First-principles data

According to DFT-r2SCAN, Co3Ge2Si (#1) has a nearest-neighbour bond length d(Co–Si) of 2.30 angstrom and a nearest-neighbour bond length d(Co–Ge) of 2.33 angstrom.
According to DFT-r2SCAN, PdAu2Ga3 (Pmc21) has a nearest-neighbour bond length d(Au–Ga) of 2.56 angstrom and a nearest-neighbour bond length d(Pd–Ga) of 2.60 angstrom.
At the DFT-r2SCAN level, MnPt5P (P4/mmm) shows a nearest-neighbour bond length d(Pt–P) of 2.43 angstrom and a nearest-neighbour bond length d(Mn–Pt) of 2.76 angstrom.
According to DFT-r2SCAN, GePdSr (#109) has a nearest-neighbour bond length d(Pd–Ge) of 2.45 angstrom and a nearest-neighbour bond length d(Sr–Pd) of 3.21 angstrom.
According to DFT-r2SCAN, Ag4La3Y (#123) has a nearest-neighbour bond length d(Y–Ag) of 3.13 angstrom and a nearest-neighbour bond length d(La–Ag) of 3.29 angstrom.
According to r2SCAN+rVV10, B18H16S2 (P21/c) has a nearest-neighbour bond length d(B–H) of 1.18 angstrom, a B–B nearest-neighbor distance of 1.68 angstrom and a nearest-neighbour bond length d(B–S) of 1.92 angstrom.
According to DFT-r2SCAN, Ca3Mg7Pd4 (C2/m) has a nearest-neighbour bond length d(Mg–Pd) of 2.66 angstrom and a nearest-neighbour bond length d(Ca–Pd) of 3.05 angstrom.
According to r2SCAN+U, LiYCoF6 (P42nm) has a nearest-neighbour bond length d(Co–F) of 2.03 angstrom, a nearest-neighbour bond length d(Li–F) of 2.04 angstrom and a nearest-neighbour bond length d(Y–F) of 2.17 angstrom.
At the r2SCAN+U+rVV10 level, K4TlMn3Br12 (Im-3m) shows a nearest-neighbour bond length d(Mn–Br) of 2.55 angstrom, a nearest-neighbour bond length d(Tl–Br) of 2.86 angstrom and a nearest-neighbour bond length d(K–Br) of 3.82 angstrom.
According to DFT-r2SCAN, Al4NiPtRu2 (#166) has a nearest-neighbour bond length d(Ni–Al) of 2.51 angstrom, a nearest-neighbour bond length d(Ru–Al) of 2.51 angstrom and a nearest-neighbour bond length d(Pt–Al) of 2.59 angstrom.
According to DFT-r2SCAN, Au2GdO4 (#15) has a nearest-neighbour bond length d(Au–O) of 2.01 angstrom and a nearest-neighbour bond length d(Gd–O) of 2.41 angstrom.
At the DFT-r2SCAN level, La2Ni3P4Ru (#115) shows a nearest-neighbour bond length d(Ni–P) of 2.28 angstrom, a nearest-neighbour bond length d(Ru–P) of 2.40 angstrom and a nearest-neighbour bond length d(La–P) of 3.06 angstrom.
According to DFT-r2SCAN, In3Pt12Sn (#123) has a nearest-neighbour bond length d(Pt–In) of 2.83 angstrom, a Pt–Pt nearest-neighbor distance of 2.84 angstrom and a nearest-neighbour bond length d(Pt–Sn) of 2.84 angstrom.
At the r2SCAN+rVV10 level, Au2PdTe4 (#74) shows a nearest-neighbour bond length d(Pd–Te) of 2.68 angstrom and a nearest-neighbour bond length d(Au–Te) of 2.70 angstrom.
According to DFT-r2SCAN, CdGdOSb (#129) has a nearest-neighbour bond length d(Gd–O) of 2.34 angstrom and a nearest-neighbour bond length d(Cd–Sb) of 2.90 angstrom.
According to r2SCAN+rVV10, C16H14ClNO3S (#1) has a nearest-neighbour bond length d(C–H) of 1.08 angstrom, a nearest-neighbour bond length d(C–N) of 1.30 angstrom, a nearest-neighbour bond length d(C–O) of 1.35 angstrom, a C–C nearest-neighbor distance of 1.38 angstrom, a nearest-neighbour bond length d(C–S) of 1.73 angstrom and a nearest-neighbour bond length d(C–Cl) of 1.74 angstrom.
According to DFT-r2SCAN, F6IrMg (#149) has a nearest-neighbour bond length d(Ir–F) of 1.94 angstrom and a nearest-neighbour bond length d(Mg–F) of 2.00 angstrom.
At the r2SCAN+rVV10 level, AsBr5K2 (#107) shows a nearest-neighbour bond length d(As–Br) of 2.33 angstrom and a nearest-neighbour bond length d(K–Br) of 3.53 angstrom.
At the r2SCAN+U level, Ce3NpO8 (#166) shows a nearest-neighbour bond length d(Np–O) of 2.34 angstrom and a nearest-neighbour bond length d(Ce–O) of 2.35 angstrom.
According to DFT-r2SCAN, Nb2Pt9Sc (#123) has a nearest-neighbour bond length d(Nb–Pt) of 2.75 angstrom, a Pt–Pt nearest-neighbor distance of 2.79 angstrom and a nearest-neighbour bond length d(Sc–Pt) of 2.80 angstrom.
At the DFT-r2SCAN level, Ag2TiV2Se6 (C2/m) shows a nearest-neighbour bond length d(V–Se) of 2.51 angstrom, a nearest-neighbour bond length d(Ti–Se) of 2.54 angstrom and a nearest-neighbour bond length d(Ag–Se) of 2.76 angstrom.
At the DFT-r2SCAN level, Ga2Pd5Sc (#139) shows a nearest-neighbour bond length d(Pd–Ga) of 2.57 angstrom and a nearest-neighbour bond length d(Sc–Pd) of 2.86 angstrom.
At the DFT-r2SCAN level, Zr4MoZn3 (P4/mmm) shows a nearest-neighbour bond length d(Zr–Mo) of 2.86 angstrom and a nearest-neighbour bond length d(Zr–Zn) of 2.89 angstrom.
According to DFT-r2SCAN, AsLaNiPRh (#129) has a nearest-neighbour bond length d(Ni–P) of 2.29 angstrom, a nearest-neighbour bond length d(Ni–As) of 2.41 angstrom, a nearest-neighbour bond length d(Rh–P) of 2.47 angstrom and a nearest-neighbour bond length d(La–As) of 3.16 angstrom.